{"compound": "cubic Pd3Sb2S2", "space_group": "I213", "system": "B_i[0] defect, 28-atom host supercell, chemical potentials taken from the elemental phases", "method": "r²SCAN", "remark": "doubtful: the cells may differ in a second way, such as a distortion that only some of them made, so their differences needn't come from the stated change", "formation enthalpy [eV]": 1.76}
{"compound": "NbMo3", "space_group": "P4/mmm", "system": "Hf substituting for Nb, 1 in 8", "method": "GGA-PBEsol", "ΔE_sub [eV]": 0.17}
{"compound": "Co2Pd", "space_group": "P-62m", "method": "optPBE-vdW", "net magnetic moment μ [μ_B/atom]": 1.26}
{"compound": "hexagonal BaPtTe", "space_group": "P63/mmc", "system": "O_i[0] defect, 24-atom host supercell, chemical potentials taken from the elemental phases", "method": "SevenNet-l3i5 (machine-learned potential)", "formation enthalpy [eV]": -1.12}